Computed values

Q: What does r²SCAN+rVV10 give for PdIn₆Bi₂ (P6̄2m, No. 189)?
A: The real part of the dielectric function at 633 nm is -22 and the imaginary dielectric function ε_2(633 nm) is 32.

Q: What does r2SCAN give for SrZn(CN₂)₂ (Cmcm, No. 63)?
A: The average Sr Bader charge is 1.64 e, the average Zn Bader charge is 1.25 e, the average C Bader charge is 1.77 e and the average N Bader charge is -1.61 e.

Task: estimate the r2SCAN result for NiIr₃Zn₄ (I4/mmm, No. 139).
Answer: interband ε_2 at 3 eV 12 and interband ε_2 at 5 eV 5.4

Task: estimate the r²SCAN+rVV10 result for SrSnSb (P4/nmm, No. 129).
Answer: unscreened plasma frequency 3.77 eV, v_F,rms 7.69 ×10⁵ m/s, bulk resistivity × electron mean free path 29.2 ×10⁻¹⁶ Ω m², smallest principal plasma frequency 2.28 eV, Drude plasma energy (maximum over directions) 4.32 eV and resistivity–mean free path product along the best axis 23.9 ×10⁻¹⁶ Ω m²